First-principles data

Hf2TaC3 (I4/mmm, #139) by PET-MAD-S 1.6 (machine-learned potential) -> average volume per atom 11.9 Å³/atom
PbSi3C4 (P3m1, #156), +1.5% uniaxial strain along [11-20] by DFT-PBEsol (remark: doubtful: the gap is so narrow that the bands may be crossed or inverted) -> calculated band gap 0.13 eV